First-principles data

## Sc2RuGa in P4/mmm, at 1.5 GPa
HSE06 results
lowest optical-branch frequency at the BZ center (negative for an imaginary mode): 138.5 cm-1

## rhombohedral Ca2GeI6 in R-3m, same cell size and shape as Sr2GeI6
PET-OMAD-S+D3(BJ) (machine-learned potential) results
lowest optical-branch frequency at the BZ center (negative for an imaginary mode): 14.01 cm-1

## InGa3PAs3 in R3m, +3% uniaxial strain along [1-100]
GAM results
lowest optical-branch frequency at the BZ center (negative for an imaginary mode): 42.26 cm-1

## Mo2Co2PtNi in P4/mmm, on the lattice of Fe2Co2PtNi
HSE06 results
lowest optical-branch frequency at the BZ center (negative for an imaginary mode): 90.15 cm-1

## rhombohedral Zn2BeMgTe4 in R3m, under biaxial strain of -0.8% in the (10-10) plane
MACE-MPA-0 (machine-learned potential) results
lowest optical-branch frequency at the BZ center (negative for an imaginary mode): 33.05 cm-1

## tetragonal AlFeMnMo in P4mm, under biaxial strain of +2.4% in the (100) plane
MACE-MPA-0 (machine-learned potential) results
lowest optical-branch frequency at the BZ center (negative for an imaginary mode): 127.2 cm-1

## tetragonal NiRuHf2 in P4/mmm
PBEsol results
lowest optical-branch frequency at the BZ center (negative for an imaginary mode): 85.88 cm-1
e-ph resistivity at 300 K (I ∥ ab): 40.89 μΩ cm
phonon-limited resistivity along the c axis at 300 K: 24.61 μΩ cm
electron-phonon coupling parameter: 0.937
mean free path of electrons at 300 K: 4.930 nm

## tetragonal SnAg2SrSi in I4mm
PET-OMAD-S (machine-learned potential) results
lowest optical-branch frequency at the BZ center (negative for an imaginary mode): 46.63 cm-1

## hexagonal yttrium indate in P63/mmc
r2SCAN results
lowest optical-branch frequency at the BZ center (negative for an imaginary mode): -32.27 cm-1

## 3R-tungsten disulphide in R3m, -2.4% uniaxial deformation along [1-100]
HSE06+D3 results
lowest optical-branch frequency at the BZ center (negative for an imaginary mode): 309.7 cm-1

## tetragonal InAgAuCu in I-4m2
HSE06 results
lowest optical-branch frequency at the BZ center (negative for an imaginary mode): 90.69 cm-1

## Cu2CdSiO4 in C2/m, on the lattice of Cu2ZnSiO4
r2SCAN results
lowest optical-branch frequency at the BZ center (negative for an imaginary mode): 108.8 cm-1
average high-frequency dielectric constant: 5.555
mean long-wavelength refractive index: 2.357

## cubic ZnBe3Se4 in P-43m, pressure: 7.5 GPa
r2SCAN results
lowest optical-branch frequency at the BZ center (negative for an imaginary mode): 103.5 cm-1

## alpha-cristobalite SiO2 in P41212
r2SCAN results
lowest optical-branch frequency at the BZ center (negative for an imaginary mode): 49.23 cm-1

## rhombohedral BiInCdTe in R3m
r2SCAN results
lowest optical-branch frequency at the BZ center (negative for an imaginary mode): 25.99 cm-1
lattice contribution to the c-axis thermal conductivity at 300 K: 4.768 W m⁻¹ K⁻¹

## cubic Nb3Se in Pm-3n
LDA results
lowest optical-branch frequency at the BZ center (negative for an imaginary mode): 113.8 cm-1

## Rb2GaH5 in I4mm, on the lattice of Rb2AuH5
r2SCAN results
lowest optical-branch frequency at the BZ center (negative for an imaginary mode): -490.1 cm-1
average high-frequency dielectric constant: 2.714
mean long-wavelength refractive index: 1.647

## trigonal In4NAs3 in P3m1, pressure: 4.5 GPa
MACE-MPA-0 (machine-learned potential) results
lowest optical-branch frequency at the BZ center (negative for an imaginary mode): 28.09 cm-1

## chalcopyrite CuInS2 in I-42d
PBEsol results
lowest optical-branch frequency at the BZ center (negative for an imaginary mode): 72.32 cm-1

## WSi in P213
HSE06 results
lowest optical-branch frequency at the BZ center (negative for an imaginary mode): 66.43 cm-1

## trigonal TiZrHfSe6 in P312
HSE06+D3(BJ) results
lowest optical-branch frequency at the BZ center (negative for an imaginary mode): 63.14 cm-1

## monoclinic K3Cs5S2Se2 in Cm
r2SCAN results
lowest optical-branch frequency at the BZ center (negative for an imaginary mode): 32.90 cm-1
average high-frequency dielectric constant: 3.211
mean long-wavelength refractive index: 1.792

## rhombohedral In7P5As2 in R3m
PBEsol results
lowest optical-branch frequency at the BZ center (negative for an imaginary mode): 27.54 cm-1
lattice thermal conductivity (κxx + κyy + κzz)/3 at 300 K: 23.00 W m⁻¹ K⁻¹
κ_lat ⊥ c at 300 K: 24.63 W m⁻¹ K⁻¹
lattice contribution to the c-axis thermal conductivity at 300 K: 19.73 W m⁻¹ K⁻¹
directionally averaged lattice thermal conductivity at 300 K without isotope scattering: 23.08 W m⁻¹ K⁻¹

## monoclinic antimony sulfide iodide in C2/m
LDA results
lowest optical-branch frequency at the BZ center (negative for an imaginary mode): 53.29 cm-1

## C54 Al2Ru, under biaxial strain of -0.5% in the (100) plane
rev-vdW-DF2 results
lowest optical-branch frequency at the BZ center (negative for an imaginary mode): 125.9 cm-1

## cubic InRh2Mg in Fm-3m
PBEsol results
lowest optical-branch frequency at the BZ center (negative for an imaginary mode): 166.5 cm-1

## cubic cadmium(II) oxide in Fm-3m, under biaxial strain of -1.6% in the (001) plane
PBEsol results
lowest optical-branch frequency at the BZ center (negative for an imaginary mode): 206.5 cm-1

## cubic InZnAuSc in F-43m
PBEsol results
lowest optical-branch frequency at the BZ center (negative for an imaginary mode): 100.0 cm-1
mean free path of electrons at 300 K: 8.293 nm

## trigonal SnGe5 in P3m1, pressure: 6 GPa
SevenNet-l3i5 (machine-learned potential) results
lowest optical-branch frequency at the BZ center (negative for an imaginary mode): 41.97 cm-1

## monoclinic AlGaB2P4 in Pm, under biaxial strain of -0.8% in the (100) plane
HSE06 results
lowest optical-branch frequency at the BZ center (negative for an imaginary mode): 90.82 cm-1

## La2PtCu in Amm2, -1.2% biaxial strain in the (100) plane
HSE06 results
lowest optical-branch frequency at the BZ center (negative for an imaginary mode): 70.46 cm-1

## monoclinic Ga3Mg6Si2Ge in C2, -2.4% (001) biaxial strain, out-of-plane dimension fixed
r2SCAN results
lowest optical-branch frequency at the BZ center (negative for an imaginary mode): 86.81 cm-1